Computed values

formula, system, method, remark, result
clean Ge(001)-(2×1) apart from the reaction site, "reaction H* + Cl* → HCl(g) (recombinative desorption) at neighbouring atoms of two dimers in one row (Ge-H and Sn-Cl), 2.56 nm² cell", RPBE//r2SCAN+rVV10, not checked against measurements, "reaction energy (to the separated products) 1.03 eV; reaction energy (to the adsorbed products, before desorption) 1.04 eV; desorption energy of the gaseous product -0.01 eV"
"H/Si(001)-(2×1), H-covered everywhere but the reaction site", "reaction CH3* + H* → CH4(g) (recombinative desorption) at the two atoms of one dimer (Si-CH3 and Si-H), 2.36 nm² cell", HSE06-D3(BJ)//r2SCAN+rVV10 with a ωB97M-V cluster correction, not checked against measurements, "reaction energy (to the separated products) 2.08 eV; reaction energy (to the adsorbed products, before desorption) 1.88 eV; desorption energy of the gaseous product 0.20 eV"
the reaction CHOH* → COH* + H* on Co/Si-terminated CoSi2(110), -, optB88-vdW//rev-vdW-DF2, not checked against measurements, reaction energy (each species adsorbed separately) 0.51 eV
pristine W(110), "reaction Hf(NMe2)4 → C8H23HfN4* + H* (by C-H scission; Hf(NMe2)4 = tetrakis(dimethylamido)hafnium) at a full inhibitor layer of trimethylamine (bound by NMe3 → C3H8N* + ½ H2; 3.4 per nm²), 1.48 nm² cell", r2SCAN+rVV10, "not checked against measurements; the inhibitors move aside, over an unknown barrier", reaction energy (from the separated reactants to the adsorbed products) 0.17 eV
pristine Mo(110), "reaction Ru(tmm)(CO)3 → Ru(tmm)(CO)2* + CO* (Ru(tmm)(CO)3 = tricarbonyl(trimethylenemethane)ruthenium) at a full inhibitor layer of acetylacetone (enol) (bound by Hacac → C5H7O2* + ½ H2; 3.3 per nm²), 1.54 nm² cell", r2SCAN+rVV10, not checked against measurements, reaction energy (from the separated reactants to the adsorbed products) 0.27 eV
the reaction Ti(CH3CH(CH3)O)(NH2)* + H* → Ti(NH2)* + CH3CH(CH3)OH* on N/Ti-terminated TiN(100), -, RPBE//rev-vdW-DF2, this method puts whole depositions too far uphill, reaction energy (each species adsorbed separately) 1.87 eV
"Ta(NH3)Cl5* → TaCl5* + NH3* on TaN(10-11) (ε phase, N-term.)", -, optB88-vdW//rev-vdW-DF2, this method puts whole depositions too far uphill, reaction energy (each species adsorbed separately) -0.93 eV
reaction AlH(Cp)* → AlH* + (Cp)* on Al-terminated RuAl(100), -, optB88-vdW//rev-vdW-DF2, this method puts whole depositions too far uphill, reaction energy (each species adsorbed separately) -0.12 eV
surface reaction C6H6(ads) → cyclo[CCHCHCHCHCH](ads) + H(ads) on Ru(10-15), -, RPBE//rev-vdW-DF2, not checked against measurements, reaction energy (each species adsorbed separately) 0.03 eV
the reaction CHNC(CH3)NC* → CNC(CH3)NC* + H* on Co(0001), -, rev-vdW-DF2, not checked against measurements, reaction energy (each species adsorbed separately) -0.55 eV
methylated amorphous SiO2 with 2.8 Si-CH3/nm² and 1.4 OH/nm² (model of SiOCH), "reaction Mo(C6H6)2 → Mo(C6H6)* + C6H6, 1.45 nm² cell", rev-vdW-DF2//r2SCAN+rVV10, not checked against measurements; a structure isn't fully relaxed; one patch of a glass that a learned potential made; the slab may have a lower form, reaction energy (from the separated reactants to the separated products) 2.23 eV
H-terminated Ge(111), "reaction H(g) + H* → H2(g) (abstraction by a radical) at a surface Ge atom, 1.25 nm² cell", RPBE//r2SCAN+rVV10, not checked against measurements, "reaction energy (from the separated reactants to the separated products) -1.63 eV; reaction energy (from the separated reactants to the adsorbed products, before desorption) -1.62 eV; desorption energy of the gaseous product -0.01 eV"
4H-SiC(000-1) with single-bilayer steps and hydrogen passivation everywhere but the reaction site, "reaction H(g) + SiH3* → SiH2* + H2(g) (abstraction by a radical) at a surface Si atom at a step's edge, a neighbouring Si bears H, 2.62 nm² cell", RPBE//r2SCAN+rVV10, not checked against measurements, "reaction energy (from the separated reactants to the separated products) -0.91 eV; reaction energy (from the separated reactants to the adsorbed products, before desorption) -0.90 eV; desorption energy of the gaseous product 0.00 eV"
pristine Pt(111), "reaction RuO4 → RuO3* + O*, 1.07 nm² cell", rev-vdW-DF2//r2SCAN+rVV10, not checked against measurements; its electronic state is in doubt, reaction energy (from the separated reactants to the adsorbed products) -1.63 eV
CH3CCH_ads → CH3CC_ads + H_ads on aluminum-terminated Al3Ti(110), -, rev-vdW-DF2, not checked against measurements, reaction energy (each species adsorbed separately) 0.55 eV
decomposition of adsorbed Mo(HCl)NCl2 to adsorbed MoNCl2 and HCl over the Mo/N-terminated (001) surface of β-Mo2N, -, rev-vdW-DF2, this method puts whole depositions too far uphill; a bond is so stretched that an adsorbate may be little more than its pieces, reaction energy (each species adsorbed separately) -0.01 eV
the reaction SiH2Cl* → SiH2* + Cl* on Ni/Si-terminated NiSi(111), -, r2SCAN+rVV10//rev-vdW-DF2, not checked against measurements, reaction energy (each species adsorbed separately) -0.61 eV
pristine Cu(111), "reaction Hf(NMe2)4 → C8H23HfN4* + H* (by C-H scission; Hf(NMe2)4 = tetrakis(dimethylamido)hafnium) at a full inhibitor layer of (dimethylamino)dimethyl(octyl)silane (bound by SiMe2(nOct)(NMe2) → SiC12H28N* + ½ H2; 1.3 per nm²), 1.48 nm² cell", rev-vdW-DF2//r2SCAN+rVV10, "not checked against measurements; the inhibitors move aside, over an unknown barrier", reaction energy (from the separated reactants to the adsorbed products) 0.80 eV
the reaction Al(CH3CH(CH2)CH3)(Cp)* → Al(CH3CH(CH2)CH3)* + (Cp)* on Al/Co-terminated CoAl(110), -, r2SCAN+rVV10//rev-vdW-DF2, this method puts whole depositions too far uphill; the program warned about an electronic state; the slab's lower magnetic state isn't used, reaction energy (each species adsorbed separately) 0.21 eV
a-Si3N4 with an areal density of 4.3 per nm² for NH2 and 4.3 per nm² for NH, "reaction N-H* + CoCp2 → N-Co(C5H5)* + CpH (CoCp2 = bis(cyclopentadienyl)cobalt), 1.16 nm² cell", r2SCAN+rVV10, not checked against measurements; its edge-sharing tetrahedra may be unusually reactive; its electronic state is in doubt; one patch of a glass that a learned potential made; the slab has a lower form, reaction energy (from the separated reactants to the separated products) 1.27 eV; desorption energy of the gaseous product 1.48 eV
the reaction IrO(hfac)* → Ir(hfac)* + O* on Ir(111), hfac: hexafluoroacetylacetonate, optB88-vdW//rev-vdW-DF2, this method puts whole depositions too far uphill, reaction energy (each species adsorbed separately) -0.08 eV
amorphous SiCN:H with a hydrogen content of 21 at.% (simulation cell Si46N32C26H28), "reaction Si-H + HF → Si-F + H2 of one molecule with one Si-H bond, lowest found in a search over such bonds", r2SCAN+rVV10, this method missed its lab check on reaction energies; the glass is a bond-switching model; this glass's gap and easiest reactions may be those of defects, "reaction energy (from the free gas and the empty glass, with the by-product removed to the gas, negative if favourable) -1.64 eV"
fragmentation of adsorbed Al(CH3)BrCl into AlBrCl and CH3 adspecies on Al-terminated Al3Ta(110), -, optB88-vdW//rev-vdW-DF2, this method puts whole depositions too far uphill, reaction energy (each species adsorbed separately) 0.61 eV
dissociation of adsorbed CH3I into adsorbed CH3 and adsorbed I on the Si-terminated (021) surface of C49-TiSi2 (indexed with a < c < b), -, rev-vdW-DF2, not checked against measurements, reaction energy (each species adsorbed separately) -2.04 eV
fragmentation of adsorbed SiFN(CH3)2 into N(CH3)2 and SiF adspecies on Si-terminated NiSi2(111), -, rev-vdW-DF2, not checked against measurements, reaction energy (each species adsorbed separately) 0.37 eV
the reaction SiH3Cl* → SiH2Cl* + H* on Si-terminated Mo3Si(110), -, RPBE//rev-vdW-DF2, not checked against measurements, reaction energy (each species adsorbed separately) 0.29 eV
the reaction CH3C(CH)CH3* → CH3C(C)CH3* + H* on Si-terminated TaSi2(10-12), -, optB88-vdW//rev-vdW-DF2, not checked against measurements, reaction energy (each species adsorbed separately) -0.04 eV
organosilicate glass (SiCOH) with CH3/Si = 1/3 (Si30C10O55H30 model), "reaction Si-O + H2 → Si-H + H-O of one molecule with one Si-O bond, at one 1.62 Å bond picked for a low transition state, with the attacked Si bonded to 4 O, and the leaving O to 2 Si at an angle of 122° to the bond", r2SCAN on r2SCAN+rVV10 geometries, the same calculation in r2SCAN+rVV10 missed its lab check on reaction energies; the glass is a bond-switching model, "reaction energy (from the free gas and the empty glass, negative if favourable) 0.98 eV"
elementary step CH3C(CH2)CH3* + * → CH3C(CH2)CH2* + H* on tetragonal MoSi2(112) with Si termination, -, optB88-vdW//rev-vdW-DF2, not checked against measurements, reaction energy (each species adsorbed separately) -0.22 eV
a-InGaZnO4 with a surface OH coverage of 6.9 per nm², "reaction O-H* + MoO2Cl2 → O-MoOCl2(OH)*, 1.16 nm² cell", r2SCAN+rVV10, not checked against measurements; one patch of a glass that a learned potential made; the slab has a lower form, "reaction energy (from the separated reactants to the adsorbed products, with the surface annealed) -1.70 eV"
the reaction CH2OH* → CH2* + OH* on Rh(211), -, optB88-vdW//rev-vdW-DF2, not checked against measurements, reaction energy (each species adsorbed separately) -0.64 eV
dissociation of adsorbed CH3NC(CH3)NCH into adsorbed CH3NC(CH3)NC and H on the Al/Rh-terminated RhAl(110) surface, -, rev-vdW-DF2, not checked against measurements, reaction energy (each species adsorbed separately) -0.03 eV